The reaction Ru(acac)2(CO)2 → Ru(acac)(CO)2* + acac* (Ru(acac)2(CO)2 = bis(acetylacetonato)dicarbonylruthenium) at a full inhibitor layer of acetic acid (bound by AcOH → C2H3O2* + ½ H2; 7.6 per nm²), less one molecule per cell, on bare Ru(0001) surface (1.57 nm² surface unit cell, gas-phase pressure of 10 Pa) was studied in transition-state theory on rev-vdW-DF2//r2SCAN+rVV10 (remark: not checked against measurements; a surface atom is drawn up, over an unknown barrier; from a constrained structure, not a true saddle; its electronic state is in doubt; with estimated vibrations), where its log10 of the rate constant from the adsorbed state in s⁻¹ at 250 °C equals -45.1.

The reaction O-H* + HfCl4 → O-HfCl3* + HCl at a full inhibitor layer of (dimethylamino)trimethylsilane (bound by SiMe3(NMe2) + H* → SiC3H9* + C2H7N; 2.8 per nm²) on hydroxylated wurtzite ZnO(0001), with 5.6 bridging OH per nm² (1.44 nm² cell) was studied in optB88-vdW//r2SCAN+rVV10 (remark: not checked against measurements; a surface atom is drawn up, over an unknown barrier; from a constrained structure, not a true saddle; other bonds change too; the polar slab has an unscreened field; the top may be a constrained point on the way into the layer), where its TS energy relative to separated reactants equals 0.25 eV and its ΔETS = ETS(with inhibitor) − ETS(without inhibitor), best site on each surface equals 2.85 eV.

The reaction [C4H9S]* + MoO2Cl2 → Cl* + [C4H9S]MoO2Cl* at a full inhibitor layer of butanethiol (bound by BuSH + OH* → C4H9S* + H2O; 3.0 per nm²) on hydroxylated monoclinic ZrO2(-111), with 4.5 bridging OH per nm² (1.33 nm² cell, gas at 10 Pa) was studied in transition-state theory on HSE06-D3(BJ)//r2SCAN+rVV10 (remark: not checked against measurements; from a constrained structure, not a true saddle; in the adsorbed product the ligand only bridges to the surface; no saddle was found; the product can fall back, so it assumes a further step that takes 1 s; with estimated vibrations), where its log10 of the net rate per site in s⁻¹ at 250 °C, ignoring competing reactions equals 1.9, its log10 of the net rate per site in s⁻¹ at 400 °C, ignoring competing reactions equals 1.4 and its log10 of the net rate per site in s⁻¹ at 550 °C, ignoring competing reactions equals 0.4.

Within optB88-vdW//r2SCAN+rVV10, bis(ethylcyclopentadienyl)ruthenium adsorbed on a full inhibitor layer of (dimethylamino)trimethylsilane (bound by SiMe3(NMe2) → SiMe3(NMe2)*; 0.9 per nm²) on non-crystalline Al2O3 with an areal fluorine density of 7.2 atoms nm⁻² (cell footprint 1.11 nm²) (remark: not checked against measurements; crowded by its periodic images; one patch of a glass that a learned potential made; the slab has a lower form) is found to have an adsorption energy for molecular (undissociated) adsorption, negative if favorable of -1.42 eV.

The reaction Mo(CO)2(NO)* + H2 → Mo(CO)(NO)(H2)* + CO on amorphous SiO2 with 4.1 OH per nm², carrying the product of O-H* + Mo(MeCp)(CO)2(NO) → O-Mo(CO)2(NO)* + MeCpH (1.45 nm² surface unit cell, gas-phase pressure of 10 Pa) was studied in transition-state theory on optB88-vdW//r2SCAN+rVV10 (remark: not checked against measurements; one patch of a glass that a learned potential made; the saddle may be that of another motion; the slab has a lower form), where its Arrhenius activation energy for reaction from the adsorbed state (250 °C) equals 1.60 eV, its log10 of the rate constant from the adsorbed state in s⁻¹ at 250 °C equals -2.2, its log10 of the backward rate constant (s⁻¹) at 250 °C equals 11.4 and its log10 of the reactive sticking probability at 250 °C equals -15.6.

Within transition-state theory on r2SCAN+rVV10, the reaction Ru(dmpd)* + H2 → RuH(dmpd)* + H* (with that H on an atom that held the fragment) on amorphous WO3 with 4.1 OH per nm² (a model of tungsten's native oxide), carrying the product of O-H* + Ru(dmpd)2 → O-Ru(dmpd)* + Hdmpd (1.46 nm² surface unit cell, gas-phase pressure of 10 Pa) (remark: not checked against measurements; an unconfirmed saddle; one patch of a glass that a learned potential made; the path was followed in a higher electronic state; the precursor's own reaction is doubtful; with estimated vibrations) is found to have a log10 of the attempt frequency for reaction from the adsorbed state in s⁻¹ at 250 °C of 12.7 and a log10 of the rate constant from the adsorbed state in s⁻¹ at 250 °C of -2.6.

Within transition-state theory on optB88-vdW//r2SCAN+rVV10, the reaction C2H5O* → C2H5* + O* at a full inhibitor layer of ethanol (bound by EtOH → C2H5O* + ½ H2; 5.9 per nm²) on bare Mo(110) surface (cell footprint 1.54 nm²) (remark: r2SCAN+rVV10 missed its lab check on layers' densities and losses; the loss may only thin the layer; the product can fall back, so it assumes a further step that takes 1 s; the products may lie far above their lowest places; the reference surface relaxed to a lower form; the top and products are at different molecules of the layer; with estimated vibrations) is found to have a log10 of the net rate per site in s⁻¹ at 150 °C, ignoring competing reactions of 4.4, a log10 of the net rate per site in s⁻¹ at 250 °C, ignoring competing reactions of 6.1, a log10 of the net rate per site in s⁻¹ at 350 °C, ignoring competing reactions of 5.7 and a log10 of the net rate per site in s⁻¹ at 450 °C, ignoring competing reactions of 4.9.

The reaction N-H* + Ru(EtCp)2 → N-Ru(EtCp)* + EtCpH (Ru(EtCp)2 = bis(ethylcyclopentadienyl)ruthenium) at a full inhibitor layer of phenol (bound by phenol → C6H5O* + H*; 1.7 per nm²) on a-Si3N4 slab terminated by NH2 (4.3 nm⁻²) and NH (4.3 nm⁻²) (1.16 nm² surface unit cell, gas-phase pressure of 10 Pa) was studied in transition-state theory on rev-vdW-DF2//r2SCAN+rVV10 (remark: not checked against measurements; its edge-sharing tetrahedra may be unusually reactive; one patch of a glass that a learned potential made; the slab has a lower form; with estimated vibrations), where its Arrhenius activation energy for reaction from the adsorbed state (250 °C) equals 2.55 eV, its log10 of the rate constant from the adsorbed state in s⁻¹ at 250 °C equals -11.7, its log10 of the backward rate constant (s⁻¹) at 250 °C equals 7.2, its Arrhenius activation energy for product desorption into the gas phase at 250 °C equals 0.72 eV, its log10 of the desorption rate constant of the gaseous product in s⁻¹ at 250 °C equals 11.4 and its log10 of the reactive sticking probability at 250 °C equals -21.8.

Within transition-state theory on r2SCAN+rVV10, H2 adsorbed on amorphous Ta2O5 (4.7 OH per nm²) that has undergone O-H* + MoOCl4 → O-MoOCl3* + HCl (1.27 nm² surface unit cell, gas-phase pressure of 10 Pa) (remark: not checked against measurements; one patch of a glass that a learned potential made; the precursor's own reaction is doubtful; the slab has a lower form) is found to have a log10 θ_mol,eq (fractional, non-reactive) at 250 °C of -7.8.

Tris(methylcyclopentadienyl)yttrium adsorbed on a full inhibitor layer of aniline (bound by aniline → C6H6N* + ½ H2; 2.7 per nm²), less one molecule per cell, on bare W(110) surface (1.48 nm² surface unit cell, gas-phase pressure of 10 Pa) was studied in transition-state theory on rev-vdW-DF2//r2SCAN+rVV10 (remark: not checked against measurements; with estimated vibrations), where its log10 θ_mol,eq (fractional, non-reactive) at 250 °C equals -1.4.

Within HSE06-D3(BJ)//r2SCAN+rVV10, RuO4 adsorbed on H-terminated Si0.5Ge0.5(100)-(2×1) (one H per dimer atom) (cell footprint 1.22 nm²) (remark: not checked against measurements; a lower, reacted state exists; one random arrangement of the alloy) is found to have an adsorption energy for molecular (undissociated) adsorption, negative if favorable of -0.40 eV.

The reaction Ru(EtCp)2 → C14H17Ru* + H* (by C-H scission; Ru(EtCp)2 = bis(ethylcyclopentadienyl)ruthenium) at a full inhibitor layer of 1-hexene (bound by BuCHCH2 → C6H11* + ½ H2; 2.7 per nm²) on bare Cu(111) surface (1.48 nm² surface unit cell, gas-phase pressure of 10 Pa) was studied in transition-state theory on rev-vdW-DF2//r2SCAN+rVV10 (remark: not checked against measurements; an unconfirmed saddle; assumes that the H is carried off; with estimated vibrations), where its log10 of the net rate per site in s⁻¹ at 150 °C, ignoring competing reactions equals -9.6, its log10 of the net rate per site in s⁻¹ at 250 °C, ignoring competing reactions equals -7.9 and its log10 of the net rate per site in s⁻¹ at 350 °C, ignoring competing reactions equals -6.6.